crystal; space group; case; method; remark; result
AuF2Na; #194; -; DFT (r2SCAN); -; formation energy per atom -1.68 eV/atom
BiGeO5Sb; #8; -; DFT (PBEsol); -; "lowest optical-branch frequency at the BZ center (negative for an imaginary mode) 47.28 cm-1; ⟨ε∞⟩ 5.324; zero-frequency electronic refractive index (directional average) 2.308"
Cd4Mg2SSe4Te; #12; -; PET-MAD-S 1.6 (machine-learned potential); -; formation energy per atom -0.87 eV/atom
GeTe4Zn2; #121; +1.5% uniaxial strain along [100], other dimensions held; MACE-MPA-0+D3(BJ) (machine-learned potential); without LO-TO splitting; ω_max(Γ) 212 cm-1
Bi2In2Se5; #164; -; DFT-LDA; doubtful: it includes the strain energy of another functional's geometry; formation energy per atom -0.38 eV/atom
GeMgO2; #186; -; r2SCAN+rVV10; without LO-TO splitting; ω_max(Γ) 671 cm-1
Mg2S3Te2Zn3; #160; -; DFT (r2SCAN); -; hole effective mass (harmonic mean over directions) 0.333 mₑ
CdHgPb2S3Se; #6; -; DFT (PBEsol); -; cell volume per atom 29.5 Å^3/atom